Simulation summary

* Cd2SiGeN4 (I-4), 1/1 SL: DFT-LDA (remark: doubtful: it includes the strain energy of another functional's geometry) formation energy from the elements -0.74 eV per atom
* LiNbO3-type zinc metatitanate (R3c): HSE06 hybrid DFT calculated energy gap 4.61 eV; vs experimental value: ZnTiO3 (R-3): band gap 3.1 eV